Computed values

The complex formed by niobium at the zirconium position and hafnium at the zirconium position (Nb_Zr–Hf_Zr) in monoclinic zirconium oxide (P2₁/c) (spin-1 center in the -1 charge state, symmetry close to C1) was studied in DD-PBE0 on HSE06 geometries, where its total spin-up minus spin-down population of the Hf atoms equals 0.01 electrons, its total spin-up minus spin-down population of the Nb atoms equals 1.45 electrons, its total spin-up minus spin-down population of the O atoms equals 0.41 electrons and its total spin-up minus spin-down population of the Zr atoms equals 0.13 electrons. The complex formed by silicon at the hafnium position and silicon at the hafnium position (Si_Hf–Si_Hf) in monoclinic hafnium dioxide (P2₁/c) (defect charge -1, electron spin 1/2, point symmetry ~C1) was studied in PBEsol on HSE06 geometries (remark: this charge is never the stable one), where its total spin-up minus spin-down population of the Hf atoms equals 0.05 electrons, its total spin-up minus spin-down population of the O atoms equals 0.38 electrons and its total spin-up minus spin-down population of the Si atoms equals 0.56 electrons. Yttrium at the zirconium position (Y_Zr) in ordered Hf₀.₅Zr₀.₅O₂ (Pc) (polar orthorhombic polymorph, (001) planes occupied alternately by hafnium and zirconium, defect with net charge 0, electron spin 1/2 and symmetry close to C1) was studied in HSE06 (remark: a lower, rearranged state exists), where its total spin-up minus spin-down population of the Hf atoms equals -0.03 electrons, its total spin-up minus spin-down population of the O atoms equals 1.04 electrons, its total spin-up minus spin-down population of the Y atoms equals 0.00 electrons and its total spin-up minus spin-down population of the Zr atoms equals -0.01 electrons.